DFT results

r²SCAN+D4 run on LiSb2Te4 (space group R-3m), (0001) surface finished: work function Φ = 5.1 eV
r²SCAN+rVV10 run on MgAu2Ga (space group P63/mmc, #194), (10-13) facet finished: work function Φ = 4.4 eV
r2SCAN meta-GGA run on Er3Mn2Co7 (space group R-3m, #166), (01-15) facet finished: work function Φ = 3.5 eV
r²SCAN+rVV10 run on Mg8Al (space group I4/mmm), (110) surface finished: work function Φ = 3.8 eV
r2SCAN meta-GGA run on ScAg2Cd (space group Fm-3m, #225), (331) facet finished: work function Φ = 4.0 eV
r2SCAN meta-GGA run on Ti3NbAl2 (space group P-3m1, #164), (0001) facet finished: work function Φ = 3.4 eV
DFT (PBEsol) run on Ta5N6 (space group P63/mcm), (0001) surface finished: work function Φ = 3.7 eV
r2SCAN meta-GGA run on Ta2InC (space group P63/mmc), (10-10) surface finished: work function Φ = 3.9 eV
r2SCAN meta-GGA run on NiGaGe (space group F-43m), (110) surface, no spin finished: work function Φ = 4.8 eV
r2SCAN meta-GGA run on ScTa2C3 (space group Immm), (103) surface finished: work function Φ = 3.6 eV
RPBE run on In3Te2 (space group R-3m, #166), (01-12) facet finished: work function Φ = 4.1 eV
r2SCAN meta-GGA run on ordered NiGe0.75Si0.25 (space group P21/m, #11), (10-3) facet, no spin finished: work function Φ = 4.7 eV